First-principles data

Task: estimate the r2SCAN meta-GGA result for ScIr4Al3 (P4/mmm).
Answer: nearest-neighbour Ir–Al distance 2.60 Å and nearest-neighbour Sc–Ir distance 2.68 Å

Task: estimate the r2SCAN+U+rVV10 result for MnHgF2 (R-3m).
Answer: formation energy per atom -2.1 eV per atom

Task: estimate the r2SCAN shifted to the HSE06 gap result for cobalt antimony sulfide (Pca2_1).
Answer: n (E ∥ a, λ = 589 nm) 5.46, refractive index along the b axis at 589 nm 5.83 and index of refraction for c-polarized light (589 nm) 5.31

Task: estimate the r2SCAN meta-GGA result for CaPdO(AsO4) (P-1).
Answer: formation energy per atom -1.6 eV per atom

Q: What does r2SCAN meta-GGA give for Rh2TaY (P4/mmm)?
A: The average QTAIM charge of Y is 1.53 e, the average QTAIM charge of Ta is 1.43 e and the average QTAIM charge of Rh is -1.48 e.

Task: estimate the r2SCAN meta-GGA result for Ir7Mg4Ge6 (Im-3m).
Answer: elastic stiffness C11 315 GPa, elastic stiffness C12 109 GPa and elastic stiffness C44 72.0 GPa

Task: estimate the r2SCAN+U result for ZnTiSnP3O12 (R3c).
Answer: electron DOS effective mass 0.45 m₀, effective density of states in the conduction band at 300 K 7.5e+18 cm⁻³, energy separation to the next conduction band of the same spin 0.62 eV, E_CBM(opposite spin) − E_CBM 0.00 eV, effective mass of holes 42 m₀ and hole DOS effective mass 11 m₀

Q: What does r2SCAN shifted to the HSE06 gap give for Nb3NaTe4O16 (P2_1/m)?
A: The RI (long-wavelength limit) is 2.20, the ion-clamped dielectric constant is 4.83, the index of refraction at 589 nm is 2.29, the long-wavelength refractive-index anisotropy is 0.165, the birefringence value (Δn) at λ = 589 nm is 0.194 and the Abbe number Vd is 18.

Task: estimate the r2SCAN+rVV10 result for RaVSe3 (Cmc21).
Answer: volume 26 Å³/atom

Q: What does r2SCAN meta-GGA give for Pt14FeV (P4/mmm)?
A: The formation energy per atom is -0.2 eV per atom.

Q: What does r2SCAN meta-GGA give for antiperovskite AlPr3C (Pm-3m) (remark: metallic, and in good metals electrons carry most of the heat)?
A: The K/G is 1.44, the compressional wave velocity is 4.71 km/s, the transverse speed of sound is 2.83 km/s, the Debye-averaged speed of sound is 3.13 km/s, the Debye temperature θD is 309 K and the minimum lattice contribution to the thermal conductivity is 0.64 W/m·K.

Task: estimate the r2SCAN+rVV10 result for C12H14CuN4O5 (C2).
Answer: hole mass 8° off the c-axis 11 m₀